{"compound": "corundum (alumina)", "system": "N(i), charge 0, spin 1/2, about C1 symmetry, nucleus: Al with 5 O at 1.80 to 2.00 Å and 1 N at 2.04 Å, 2.04 Å from the atom with the most spin", "method": "PBEsol on HSE06 geometries", "remark": "the isotropic part lacks core polarization", "a_iso(²⁷Al) [MHz]": 55.3, "b(²⁷Al) = (A∥ − A_iso)/2 [MHz]": 6.94}
{"compound": "wurtzite aluminum nitride", "space_group": "P63mc, #186", "system": "C(N)-H(i) pair, charge -1, spin 1/2, about Cs symmetry, nucleus: Al with 1 H at 1.80 Å, 3 N at 1.92 Å and 1 C at 1.96 Å, 1.8 Å from the atom with the most spin", "method": "HSE06", "remark": "this charge is never the stable one; the isotropic part lacks core polarization", "a_iso(²⁷Al) [MHz]": 12.0, "b(²⁷Al) = (A∥ − A_iso)/2 [MHz]": 3.05}